Calculated properties

r²SCAN predicts that WC (space group P-6m2) (WC structure, uniaxial tensile stress along [2-1-10] superimposed on a constant 2 GPa hydrostatic tension, stress and strain measured from the hydrostatically prestressed state) has a distance between the W-C neighbours that the load stretches most (at 0% tensile strain) of 2.203 Å, a distance between the W-C neighbours that the load stretches most (at 1% tensile strain) of 2.209 Å, a distance between the W-C neighbours that the load stretches most (at 2.5% tensile strain) of 2.218 Å, a distance between the W-C neighbours that the load stretches most (at 5% tensile strain) of 2.235 Å, a distance between the W-C neighbours that the load stretches most (at 7.5% tensile strain) of 2.254 Å and a distance between the W-C neighbours that the load stretches most (at 10% tensile strain) of 2.274 Å.